Simulation summary

formula & symmetry & case & functional & remark & result \\
\hline
Ba2AlTaO6 & R-3m & - & r²SCAN & - & cell length a 5.757 Å; c lattice constant 28.12 Å \\
LaAgPb & - & (11-20)-cut slab, thickness: approx. 7 Å & GGA-PBEsol & - & cell length a 7.751 Å; lattice constant b 8.424 Å; average nearest-neighbor distance ⟨d$_{NN}$⟩ 3.001 Å; out-of-plane distance between the outermost atoms 5.328 Å \\
Mn$_5$FeCo$_4$ & #123 & - & r²SCAN & doubtful & cell length a 2.852 Å; c lattice constant 14.26 Å; mass per unit volume 8.108 g/cm³; average nearest-neighbor distance ⟨d$_{NN}$⟩ 2.466 Å; mean nearest-neighbour (NN) distance of iron for a coordination number of 8 2.492 Å \\
Ca3Zr3Te3S2O16 & P1 & close pair & HSE & - & cell length a 7.044 Å; lattice constant b 7.755 Å; c lattice constant 7.905 Å; shortest S···S pair distance d$_{min}$ 3.052 Å \\
monoclinic Ge3SSeTe & Cm & - & GGA-PBEsol & - & cell length a 7.060 Å; lattice constant b 3.958 Å; c lattice constant 9.616 Å \\
BaAu2SnSb & I-4m2 & - & r²SCAN & - & cell length a 4.785 Å; c lattice constant 11.74 Å; mass per unit volume 9.536 g/cm³; average nearest-neighbor distance ⟨d$_{NN}$⟩ 2.973 Å; minimum interatomic distance 2.750 Å \\
hexagonal Zr4AuN3 & P63/mmc & - & r²SCAN & - & cell length a 3.267 Å; c lattice constant 24.67 Å \\
Ba$_2$Pd$_4$AuSn$_3$ & #21 & Al substituting for Sn (Al$_\text{Sn}$) (5-fold site), 1 of 9 replaced & GGA-PBEsol & - & cell length a 6.651 Å; lattice constant b 6.581 Å; c lattice constant 10.53 Å; mean dopant-site bond length (CN = 5) 2.484 Å; volumetric strain based on volume per atom -1.069 % \\
Ni$_2$B & #140 & Fe substituting for Ni (Fe$_\text{Ni}$), 1 of 16 replaced & r²SCAN & - & cell length a 4.945 Å; c lattice constant 4.212 Å; mean dopant-site bond length (CN = 15) 2.459 Å; volumetric strain based on volume per atom 0.673 % \\
CdZn$_5$S$_2$Se$_4$ & #1 & As substituting for Se (As$_\text{Se}$) (site 2 of 4), 1 of 8 replaced & GGA-PBEsol & - & cell length a 3.948 Å; lattice constant b 6.860 Å; c lattice constant 10.59 Å; mean dopant-site bond length (CN = 4) 2.415 Å; volumetric strain based on volume per atom -0.290 % \\
ZrZnGa$_2$ & #123 & - & r²SCAN & - & cell length a 4.067 Å; c lattice constant 3.995 Å \\
Ti$_2$RuAu & #123 & Ta substituting for Ti (Ta$_\text{Ti}$), 1 of 16 replaced & r²SCAN & - & cell length a 3.057 Å; c lattice constant 6.765 Å; mean dopant-site bond length (CN = 13) 2.883 Å; volumetric strain based on volume per atom 0.451 % \\
stannite Cu$_2$CdSnTe$_4$ & - & In substituting for Cd (In$_\text{Cd}$), 1 of 4 replaced & r²SCAN & - & cell length a 6.277 Å; c lattice constant 12.40 Å; mean dopant-site bond length (CN = 4) 2.840 Å; volumetric strain based on volume per atom 0.959 % \\
AlB$_2$ & #191 & Ga substituting for B (Ga$_\text{B}$), 1 of 48 replaced & r²SCAN & - & cell length a 3.020 Å; c lattice constant 3.291 Å; mean dopant-site bond length (CN = 3) 1.963 Å; volumetric strain based on volume per atom 2.520 % \\
Ti$_4$C$_2$SbP & #187 & - & r²SCAN & - & cell length a 3.208 Å; c lattice constant 12.32 Å \\
hcp Mg & - & Ag substitutional (Ag$_\text{Mg}$), 1 of 36 replaced & r²SCAN & doubtful: the k-mesh, or the interpolation on it, may be too coarse & cell length a 3.171 Å; c lattice constant 5.068 Å \\